First-principles data

With WC, we obtain for ZrTiVN3 (P-3m1) (P-3m1 order with 33% unlike pairs) a DOS within ~0.4 eV of E_F of 0.551 states/eV per atom.

Calculations on CaCrF6 (R-3) with HSE12s (remark: doubtful: it relaxed to a cell whose proportions differ from the given one's by over 8%) yield a magnetization M of 0.2 μ_B/atom.

Calculations on RbZnAuTe2 (Cmme) (+2.4% biaxial strain in the (010) plane, other dimensions held) with r²SCAN yield a total energy per atom referenced to zero strain of 4.716 meV/atom and a mean in-plane stress σ_∥ (positive = tensile) of 0.953 GPa.

With SevenNet-l3i5 (machine-learned potential), we obtain for Ti2TaNbNi2Ga10 (I4/mmm) a lowest q = 0 optical phonon frequency ν_opt (minus sign if imaginary) of 18.00 cm⁻¹.

With r²SCAN, we obtain for C10H20MgO12 (P-1) (at 1 GPa) a hole effective mass (harmonic mean over directions) of 4.026 m_0.

With OFR2, we obtain for Sb2As2Te3 (Pm) (at 1.5 GPa) a DOS within ~0.4 eV of E_F of 0.183 states/eV per atom.

With PBEsol, we obtain for Pb3Hg2S4Te (R3m) (at 4 GPa) a DOS within ~0.2 eV of E_F of 0.107 states/eV per atom.

With PBEsol, we obtain for CaZrPb2O6 (F-43m) a calculated minimum direct energy gap of 2.607 eV.

With r²SCAN, we obtain for UNiGa (P-62m) a DOS within ~0.2 eV of E_F of 1.022 states/eV per atom, a spin polarisation of the electronic states near the Fermi level of 57.32 % and a maximum site-projected spin moment of 1.978 Bohr magnetons.

Calculations on TlPbBr3 (Pm-3m) with HSE06 yield a heat of formation of -0.9 eV per atom.

Calculations on AgCuS (Cmcm) (-1% biaxial strain in the (001) plane) with r²SCAN (remark: without LO-TO splitting) yield a highest phonon wavenumber at q = 0 (without LO–TO splitting) of 303 cm⁻¹.

With PBEsol, we obtain for TiPbSe (P4/nmm) a ρ_calc of 8.694 g/cm³, an average nearest-neighbor distance of 2.682 angstrom, a lattice parameter a of 4.002 angstrom, a c-axis lattice parameter of 7.969 angstrom and an average distance from the Pb site to its 8 nearest neighbors of 2.947 angstrom.

With MGGAC, we obtain for As4Se2S3 (C2/c) (-1.2% uniaxial strain along [100]) (remark: doubtful) a hole effective mass (harmonic mean over directions) of 0.568 m_0.

Calculations on BaYb2NiO5 (Immm) (+1.5% uniaxial strain along [001], other dimensions held) with r²SCAN (remark: 4f moments left out) yield a maximum site-projected spin moment of 1.643 Bohr magnetons, a total energy per atom referenced to zero strain of 2.129 meV/atom and a uniaxial stress (tension positive) of 3.828 GPa.

Calculations on V4InAlC2 (P-6m2) (at 6 GPa) with SOGGA yield a V/N of 12 Å³/atom.

Calculations on orthorhombic SrSnO3 (Pnma) with r2SCAN+D3(BJ)-ATM yield a m_e* of 0.36 m_0.

With r²SCAN, we obtain for TaVPd10 (C2/m) a heat of formation of -0.3 eV per atom.

With DD-r2SCANH, we obtain for C10H2CuF12O4 (P-1) (at 2 GPa) a calculated energy band gap of 5.7 eV.

With MACE-MPA-0 (machine-learned potential), we obtain for ordered Cd1.5Zn0.5Ag (Cmmm) a VRH shear modulus G of 14.32 GPa, an isotropic Young's modulus in the Voigt–Reuss–Hill (VRH) scheme of 39.72 GPa, a Hill-averaged Poisson ratio of 0.387, a polycrystalline P-wave velocity of 2.950 km s⁻¹, a transverse elastic wave velocity in the polycrystal of 1.268 km s⁻¹ and an elastic Debye temperature θ_D of 159.3 K.

Calculations on Mn2FePt9 (P-3m1) with PBEsol yield a DOS within ~0.4 eV of E_F of 0.818 states/eV per atom, a spin polarisation of the electronic states near the Fermi level of 4.90 % and a maximum site-projected spin moment of 3.778 Bohr magnetons.

Calculations on YScAl4N6 (Pm) (-1.2% uniaxial strain along [001]) with PBEsol yield a V/N of 10 Å³/atom.

Calculations on ScPS4 (P-1) (-0.75% biaxial strain in the (001) plane) with rev-vdW-DF2 yield a V/N of 21 Å³/atom.

With MN15-L, we obtain for TaMoC2 (P-6m2) (+4.5% shear strain between [0001] and [11-20]) a DOS within ~0.2 eV of E_F of 0.479 states/eV per atom and an average electron speed at the Fermi level of 3.817 10⁵ m/s.

With PBEsol+SOC, we obtain for a freestanding sheet of Cs2O (remark: doubtful: the pseudopotential, basis or grid may have caused an error) a calculated minimum direct energy gap of 1.519 eV.